DFT results

r2SCAN + SOC predicts that electrons in YAsS (space group Pnma, No. 62) (remark: The undoped crystal's own electrons and holes change the coefficient by 10 μV/K or more up to 10¹⁹ per cm³ at 300 K, up to 10²⁰ at 600 K and up to 10²⁰ at 900 K, and the second set's often at heavier doping and lower temperature too. Those values hang on the gap, and on giving electrons and holes the same relaxation time. r2SCAN usually makes a gap too narrow. HSE06 gives these bands a gap of 0.09 eV) has a Seebeck coefficient at 600 K (doping 1e+18 per cm³) of -74 μV/K, a Seebeck coefficient at 600 K (doping 1e+19 per cm³) of -119 μV/K, a Seebeck coefficient at 600 K (doping 1e+20 per cm³) of -159 μV/K and a Seebeck coefficient at 600 K (doping 1e+21 per cm³) of -45 μV/K.
r2SCAN + SOC predicts that electrons in Zn$_{2}$PN$_{3}$ (space group Cmc2$_{1}$, No. 36) has a highest power factor over relaxation time (300 K) of 2.4 ×10¹⁰ W/(m K² s), a highest power factor over relaxation time (600 K) of 6.5 ×10¹⁰ W/(m K² s) and a highest power factor over relaxation time (900 K) of 12 ×10¹⁰ W/(m K² s).
r2SCAN gives orthorhombic EuF$_{3}$ a mean phonon frequency (Eu) of 144 cm-1 and a mean phonon frequency (F) of 282 cm-1.
HSE06 + SOC predicts that the cesium gold germanide Cs$_{3}$AuGe$_{4}$ (space group Pmmn, No. 59) has a undoped conductivity over relaxation time (a, 600 K) of 4.5e-05 ×10¹⁸ per Ω m s, a undoped conductivity over relaxation time (a, 900 K) of 0.0038 ×10¹⁸ per Ω m s, a undoped conductivity over relaxation time (b, 600 K) of 1.7e-05 ×10¹⁸ per Ω m s, a undoped conductivity over relaxation time (b, 900 K) of 0.0014 ×10¹⁸ per Ω m s, a undoped conductivity over relaxation time (c, 600 K) of 0.00019 ×10¹⁸ per Ω m s and a undoped conductivity over relaxation time (c, 900 K) of 0.018 ×10¹⁸ per Ω m s.
r2SCAN+rVV10 gives K3GaS3 (space group P21/c) a rms displacement at 298 K (K, a) of 0.181 Å, a rms displacement at 298 K (K, b) of 0.213 Å, a rms displacement at 298 K (K, c) of 0.179 Å, a rms displacement at 298 K (Ga, a) of 0.121 Å, a rms displacement at 298 K (Ga, b) of 0.132 Å and a rms displacement at 298 K (Ga, c) of 0.119 Å.
r2SCAN+rVV10 predicts that GeSb$_{2}$Te$_{4}$ (space group R3m, No. 160) has a percent change of axes for 1 percent of volume (a) of 0.22 and a percent change of axes for 1 percent of volume (c) of 0.57.
r2SCAN+U gives Fe(SeO4)F (space group C2/c) a mean phonon frequency (Fe) of 253 cm-1, a mean phonon frequency (Se) of 341 cm-1, a mean phonon frequency (O) of 452 cm-1 and a mean phonon frequency (F) of 291 cm-1.
r2SCAN predicts that Ba$_{3}$Hf$_{2}$O$_{5}$S$_{2}$ (space group I4/mmm, No. 139) (T = 300 K) has a median speed (heat carriers along the worst direction) of 2.3 km/s and a median lifetime (heat carriers along the worst direction) of 42 ps.
r2SCAN gives the magnesium molybdenum nitride Mg$_{3}$MoN$_{4}$ (space group C2/m, No. 12) a formation energy of -0.97 eV per atom.
r2SCAN+rVV10 and r2SCAN gives NbS$_{2}$Cl$_{2}$ (space group C2/m, No. 12) a mean longitudinal polar phonon of 34 meV.
PBEsol on HSE06 bands + SOC gives holes in geikielite (MgTiO$_{3}$) (space group R$\bar{3}$, No. 148) (remark: At their thermal speed the carriers would travel less than 0.5 nm between collisions, so transport in bands, which the calculation assumes, doesn't hold) a drift mobility at 300 K (a) of 3.1 cm²/(V s) and a drift mobility at 300 K (c) of 2.5 cm²/(V s).
HSE06 + SOC predicts that electrons in ordered In$_{1.75}$Ga$_{0.25}$O$_{3}$ (space group C2/c, No. 15) has a Seebeck coefficient at 300 K (doping 1e+18 per cm³) of -303 μV/K, a Seebeck coefficient at 300 K (doping 1e+19 per cm³) of -127 μV/K and a Seebeck coefficient at 300 K (doping 1e+20 per cm³) of -33 μV/K.